DFT results

amorphous InGaZnO$_{4}$ cooled from the melt at 270 K/ps, O atom (bonded to 1 In and 2 Ga at 1.86 to 2.22 Å), defect-free, quenched sample 4 by HSE06 on r2SCAN geometries (remark: such values missed their lab check; a learned potential made the glass) -> C_Q(¹⁷O) 5.44 MHz